scandium titanium nitride (ScTi2N3) (Immm), (001) surface, top layer a half layer of ScN, then TiN
functional: r2SCAN
shift of the outer N atoms toward the vacuum, relative to the slab midplane: -0.16 Å
shift of the outer Sc atoms toward the vacuum, relative to the slab midplane: -0.13 Å

neodymium palladium oxide (NdPd2O4) (I41/a), (001) surface, top layer a half layer of Pd, then 2 O
functional: r2SCAN
shift of the outer Pd atoms toward the vacuum, relative to the slab midplane: -0.66 Å

calcium nickel platinum oxide (Ca2NiPtO6) (C2/m), (001) surface, top layer a half layer of Ni, then O
functional: r2SCAN
shift of the outer Ni atoms toward the vacuum, relative to the slab midplane: -0.70 Å

SrSbF5 (Pbcm), (010) surface, top layer 2 F, then Sb
functional: r2SCAN
shift of the outer F atoms toward the vacuum, relative to the slab midplane: -0.17 Å

lanthanum copper manganese selenide (LaCuMnSe3) (P21/m), (101) surface, top layer Se, then Mn
functional: r2SCAN
shift of the outer Se atoms toward the vacuum, relative to the slab midplane: -0.03 Å

Ba(ClO4)2·3H2O (P63/m), (10-12) surface, top layer O (out of OH2), then OH (out of ClO3H), ClO2 (out of ClO3H), O, 2 O, 2 H (out of OH2) and Cl
functional: r2SCAN
shift of the outer O atoms toward the vacuum, relative to the slab midplane: -1.10 Å

CaNiGa4 intermetallic (Cmcm), (010) surface, top layer a half layer of Ga, then Ga
functional: r2SCAN
shift of the outer Ga atoms toward the vacuum, relative to the slab midplane: -0.32 Å

double perovskite Sr2ScSbO6 (P21/c), (10-1) surface, top layer O, then O and O
functional: r2SCAN
shift of the outer O atoms toward the vacuum, relative to the slab midplane: -0.35 Å

V2Pd3 intermetallic (I4/mmm), (001) surface, top layer Pd, then V
functional: r2SCAN
shift of the outer Pd atoms toward the vacuum, relative to the slab midplane: -0.05 Å

Pr3Mn4Sn4 intermetallic (Immm), (100) surface, top layer Pr3Mn4Sn4, then Pr3Mn4Sn4
functional: r2SCAN
shift of the outer Mn atoms toward the vacuum, relative to the slab midplane: -0.07 Å
shift of the outer Sn atoms toward the vacuum, relative to the slab midplane: 0.10 Å

BaMoOF4 (Pbcm), (010) surface, top layer 3 F, then Ba
functional: r²SCAN+U
shift of the outer F atoms toward the vacuum, relative to the slab midplane: -0.04 Å

protactinium chloride (PaCl5) (C2/c), (110) surface, top layer Cl, then Cl and Cl
functional: r²SCAN+rVV10
shift of the outer Cl atoms toward the vacuum, relative to the slab midplane: 0.02 Å